Calculated properties

We ran MACE-MPA-0 (machine-learned potential) on monoclinic Ca2IrGaO6 (#12) and found that its Debye characteristic temperature from elastic data is 397.1 K.